Computed values

1. OsNd3 (Pnma): r²SCAN g(E_F) 0.87 per eV per atom
2. Al2Ca5Ge2N8 (Pbcn): r2SCAN shifted to the HSE06 gap RI at 589 nm (along a) 2.25, refractive index n_b at 589 nm 2.31, refractive index for 589 nm light polarised parallel to the c-axis 2.27